DFT results

r2SCAN+rVV10 gives I₆MgTl₄ (space group Im3̄m) a bulk modulus of 15 GPa.
DFT-r2SCAN predicts that γ′-Co₃Ti has a bulk modulus of 201 GPa.
DFT-r2SCAN predicts that CsDyO₂ (space group P6₃/mmc) has a bulk modulus of 88 GPa.
r2SCAN+rVV10 predicts that SrHfSiO5 (space group C2/c) has a bulk modulus of 126 GPa.
r2SCAN+rVV10 gives Bi₅Pd₃Sr₂ (space group Cmc2₁) a bulk modulus of 68 GPa.
r2SCAN+rVV10 gives AlGa₃N₄ (space group Pm) a bulk modulus of 204 GPa.
DFT-r2SCAN gives Mg3WO6 (space group P21/c) a bulk modulus of 155 GPa.
r2SCAN+rVV10 gives Cu₃S₃TaTe (space group R3m) a bulk modulus of 46 GPa.
DFT-r2SCAN predicts that HfN₂Sc (space group P4/mmm) has a bulk modulus of 252 GPa.
r2SCAN+U gives Ba₂CaF₁₄RhV₂ (space group C2/c) a bulk modulus of 61 GPa.
DFT-r2SCAN gives O₆Pb₂Pt (space group Pnnm) a bulk modulus of 105 GPa.
r2SCAN+rVV10 predicts that SrPd6Sn4 (space group P-6m2) has a bulk modulus of 120 GPa.